{"formula": "osbornite (titanium nitride)", "case": "(001) slab, 4.2 Å film", "xc": "DFT (PBE)", "mean distance to the closest neighbouring atom [angstrom]": 2.063, "separation of the film's two opposite outermost atomic planes [angstrom]": 2.201, "shortest interatomic distance d_min [angstrom]": 2.063}
{"formula": "NaScHgCd", "sg": "P4mm, No. 99", "case": "(110) slab, 9.8 Å film", "xc": "DFT (PBEsol)", "mean distance to the closest neighbouring atom [angstrom]": 2.941, "separation of the film's two opposite outermost atomic planes [angstrom]": 8.248, "shortest interatomic distance d_min [angstrom]": 2.835}
{"formula": "alpha-titanium trichloride", "case": "2D form, 1 layer", "xc": "PBE+D3(BJ)", "mean distance to the closest neighbouring atom [angstrom]": 2.415, "distance between the outermost atomic planes [angstrom]": 2.820, "cell parameter a [angstrom]": 5.971}
{"formula": "KO4Br", "sg": "I41/a", "case": "(001) surface, 9.8 Å film", "xc": "DFT (PBEsol)", "mean distance to the closest neighbouring atom [angstrom]": 1.846, "separation of the film's two opposite outermost atomic planes [angstrom]": 8.438}
{"formula": "fluorite-type cobalt disilicide", "sg": "Fm3̄m, No. 225", "case": "(111) slab, 12.3 Å film", "xc": "DFT (r2SCAN)", "mean distance to the closest neighbouring atom [angstrom]": 2.281, "separation of the film's two opposite outermost atomic planes [angstrom]": 10.44, "shortest interatomic distance d_min [angstrom]": 2.264}
{"formula": "InGaNAs", "sg": "P3m1, No. 156", "case": "(112̄0) slab, 5.6 Å film", "xc": "DFT (PBE)", "mean distance to the closest neighbouring atom [angstrom]": 2.170, "separation of the film's two opposite outermost atomic planes [angstrom]": 4.792, "shortest interatomic distance d_min [angstrom]": 1.913}
{"formula": "In₄GaSb₅", "sg": "I4̄m2, No. 119", "case": "(100) slab, 7.0 Å film", "xc": "DFT (r2SCAN)", "mean distance to the closest neighbouring atom [angstrom]": 2.784, "separation of the film's two opposite outermost atomic planes [angstrom]": 5.184, "shortest interatomic distance d_min [angstrom]": 2.656}
{"formula": "Bi₃SbTe₆", "sg": "Pm, No. 6", "case": "2D form, 2 layers", "xc": "PBE+D3(BJ)", "mean distance to the closest neighbouring atom [angstrom]": 3.059, "distance between the outermost atomic planes [angstrom]": 17.62, "mean interlayer distance [angstrom]": 10.10}
{"formula": "PdPb₂", "sg": "I4/mcm, No. 140", "case": "(101) slab, 11.1 Å film", "xc": "DFT (PBEsol)", "mean distance to the closest neighbouring atom [angstrom]": 2.840, "separation of the film's two opposite outermost atomic planes [angstrom]": 9.480, "shortest interatomic distance d_min [angstrom]": 2.738}
{"formula": "TiMo₂", "sg": "Fmmm, No. 69", "case": "(010) slab, 4.6 Å film", "xc": "DFT (PBE)", "mean distance to the closest neighbouring atom [angstrom]": 2.564, "separation of the film's two opposite outermost atomic planes [angstrom]": 2.326, "shortest interatomic distance d_min [angstrom]": 2.504}
{"formula": "Ag (silver)", "case": "(0001)-oriented film, about 7 Å thick, with In for the outermost Ag", "xc": "DFT (PBEsol)", "mean distance to the closest neighbouring atom [angstrom]": 2.852, "distance between the outermost atomic planes [angstrom]": 5.149, "distance from a substituent to the closest unsubstituted atom of the slab [angstrom]": 3.056}
{"formula": "AgBiAsI", "sg": "R3m, No. 160", "case": "(112̄0) slab, 12.5 Å film", "xc": "DFT (PBE)", "remark": "doubtful: the cells may differ in a second way, such as a distortion that only some of them made, so their differences needn't come from the stated change", "mean distance to the closest neighbouring atom [angstrom]": 2.717, "separation of the film's two opposite outermost atomic planes [angstrom]": 13.49, "shortest interatomic distance d_min [angstrom]": 2.504}